Calculated properties

(100) B₂CLaPt₂ surface (#139), film thickness 9.6 Å | LDA | workfunction 4.46 eV